TASK gives a near-interface O vacancy complexed with 2 F atoms at HfO₂/Ge(001) (d = 0.4 Å from interface 1 (upper Ge(001)/a-HfO₂ interface) into amorphous HfO₂) (remark: one site in one model; includes a wider rearrangement of the stack; the same calculation in HSE06 missed its lab check) a (0/-2) charge transition level above the Ge VBM of 0.72 eV.